Calculations on SiH3CH3* → SiH2CH3* + H* on the Si-terminated NiSi2(111) surface with 7.8 CO/nm² preadsorbed (cell cross-section 1.15 nm^2) with optB88-vdW//rev-vdW-DF2 (remark: the same calculation in rev-vdW-DF2 missed its lab check on clean surfaces' barriers; an adsorbed state may be short-lived; the layer has a lower arrangement that the search missed; the surface itself rearranges; the layer is metastable) yield an activation barrier from the adsorbed reactant of 0.55 eV. With optB88-vdW//rev-vdW-DF2, we obtain for the reaction HfHCp(NH)* → HfCp(NH)* + H* on Hf/N-terminated HfN(100) (remark: the same calculation in rev-vdW-DF2 missed its lab check) an activation barrier from the adsorbed reactant of 1.14 eV. With optB88-vdW//rev-vdW-DF2, we obtain for the reaction O2* → 2 O* on Al/Cu-terminated η2-CuAl(001) (axes b < c < a) (remark: the same calculation in rev-vdW-DF2 missed its lab check; the saddle has no imaginary mode on a rigid slab; it probably has a faster way to split; the saddle is mainly another motion than the bond's breaking) an activation barrier from the adsorbed reactant of 0.03 eV and an energy of the transition state relative to the gas-phase reactant of -3.64 eV. Calculations on the reaction Al(MeCp)Cl2* → AlCl2* + (MeCp)* on Al-terminated D023-ZrAl3(110) with rev-vdW-DF2 (remark: this method missed its lab check) yield an activation barrier from the adsorbed reactant of 0.43 eV and an energy of the transition state relative to the gas-phase reactant of -1.97 eV. Calculations on the reaction TiCp2* → Ti(Cp)* + (Cp)* on Si/Ti-terminated C54-TiSi2(131) (axes a < b < c) with rev-vdW-DF2 (remark: this method missed its lab check; an adsorbate's ring lies on the surface, and has nearly left its metal) yield an activation barrier from the adsorbed reactant of 0.74 eV. With RPBE//rev-vdW-DF2, we obtain for N2H4(ad) → NH2NH(ad) + H(ad) on EtCp/Rh(111) (EtCp precoverage 1.9 × 10¹⁴ cm⁻²) (cell cross-section 1.57 nm^2) an activation barrier from the adsorbed reactant of 1.12 eV and a reverse activation barrier from the separately adsorbed products of 1.22 eV. With RPBE//rev-vdW-DF2, we obtain for the reaction AlH3(N(CH3)3)* → AlH3* + N(CH3)3* on Al/Sc-terminated Al3Sc(111) precovered with 2.5 acac per nm² (2.03 nm² cell, acac: acetylacetonate) (remark: it may split as it lands; the barrier may be too high, as the path starts above the reactants' lowest state; the reactant is unbound in this method, so this means little) an activation barrier from the adsorbed reactant of 0.53 eV. With RPBE//rev-vdW-DF2, we obtain for the reaction Al(CH3)Cl2* → AlCl2* + CH3* on Al/Ru-terminated RuAl(110) an activation barrier from the adsorbed reactant of 0.36 eV and an energy of the transition state relative to the gas-phase reactant of -0.71 eV. Calculations on the reaction AlH(CH3)2* → Al(CH3)2* + H* on Al-terminated θ-CuAl2(001) precovered with 1.1 iPr-amd per nm² (1.83 nm² cell, iPr-amd: N,N'-diisopropylacetamidinate) with RPBE//rev-vdW-DF2 yield an activation barrier from the adsorbed reactant of 0.41 eV, a reverse activation barrier from the separately adsorbed products of 0.15 eV and an energy of the transition state relative to the gas-phase reactant of -0.14 eV. With optB88-vdW//rev-vdW-DF2, we obtain for the reaction CH4* → CH3* + H* on Al-terminated Al3Ti(110) precovered with 8.6 CH3 per nm² (1.4 nm² cell) (remark: the same calculation in rev-vdW-DF2 missed its lab check on clean surfaces' barriers; the surface itself rearranges; the layer rearranges into a lower form than its reference; an adsorbed state may be short-lived; the layer has a lower arrangement that the search missed; counts from the reactant's rearranged layer; the top may be too high, as its layer is in a higher form than the reactant's; the layer is metastable) an activation barrier from the adsorbed reactant of 2.90 eV. With rev-vdW-DF2, we obtain for the reaction SiHCH3* → SiCH3* + H* on Si/Ti-terminated Ti5Si3(0001) (remark: this method missed its lab check; the program warned about an electronic state; the barrier may be too low, as DFT didn't follow the whole path) an activation barrier from the adsorbed reactant of 0.35 eV. Calculations on the dissociation of adsorbed CCHCHCHC into adsorbed CHCHCHC and adsorbed carbon on the Mo/Si-terminated tetragonal MoSi2(110) surface with RPBE//rev-vdW-DF2 yield an activation barrier from the adsorbed reactant of 1.13 eV. With RPBE//rev-vdW-DF2, we obtain for the reaction BH2Cl* → BHCl* + H* on Mo(111) (remark: the barrier may be far too high, as the path may not begin at the reactant's lowest pose; a reactant or product has no intact minimum) an activation barrier from the adsorbed reactant of 0.49 eV. With r2SCAN+rVV10//rev-vdW-DF2, we obtain for the dissociation step *COH → *OH + *C on the Al-terminated (10-11) facet of Ni2Al3 (remark: the same calculation in rev-vdW-DF2 missed its lab check) an activation barrier from the adsorbed reactant of 0.09 eV. Calculations on the surface reaction SiI2CH2CHCH2_ads → SiICH2CHCH2_ads + I_ads on CoSi2(110), Co/Si termination with rev-vdW-DF2 (remark: this method missed its lab check) yield an activation barrier from the adsorbed reactant of 0.08 eV. Calculations on chlorine transfer to the surface (SiCl4* → SiCl3* + Cl*) on tetragonal WSi2(112) with Si termination and an initial Si adatom density of 14.5 nm⁻² (cell cross-section 1.24 nm^2) with r2SCAN+rVV10//rev-vdW-DF2 (remark: the same calculation in rev-vdW-DF2 missed its lab check on clean surfaces' barriers; an adsorbed state may be short-lived; the search may have missed a lower arrangement of the layer; the saddle is mainly another motion than the bond's breaking) yield an activation barrier from the adsorbed reactant of 0.51 eV.